Calculated properties

Within DFT (PBE), a two-dimensional structure of Hf1 Se1 Te3 Ti1 is found to have a density of states within about 0.4 eV of the Fermi level of 0.350 states/eV per atom and an energy of mixing from HfTiSe4 and HfTiTe4 as such sheets of 3.502 meV/atom.
Within PET-OMat-S (machine-learned potential), the (100) surface of Al1 As1 Ni2 (space group Pmn21, No. 31) (d_slab = 5.3 Å) is found to have a surface energy of 1.38 J/m².